Task: estimate the ωB97M-V/SMD//B3LYP-D4 with 12 explicit outer waters result for aqueous [Cd(H3SiO4)2(H2O)4] (octahedral, singlet, ligand bound by 2 O, protonated at O ×6; ligand, in any protonation state: silicate).
Answer: Σq_IAO(outer H2O) 0.10 e

Task: estimate the ωB97M-V/SMD//B3LYP-D4 with 12 explicit outer waters result for [Cu(NH₂OH)₃(H₂O)₃]2+ (solvent: water) (octahedral, doublet, ligand bound by 1 O on N and 2 amine N, protonated at O on N ×2 and amine N; ligand, in any protonation state: hydroxylamine).
Answer: Σq_IAO(outer H2O) 0.31 e